{"formula": "a-In–Ga–Zn–O with cation ratio In:Ga:Zn = 10:1:1", "case": "Ga atom (neighbours O at 1.83, 1.85, 1.86 and 1.89 Å; nearest metal In at 3.21 Å), defect-free quenched configuration #3", "xc": "LAK ΔSCF on r2SCAN geometries", "remark": "not checked against measurements; a learned potential made the glass", "Ga 2p binding energy relative to the average for gallium in the defect-free film [eV]": 0.07}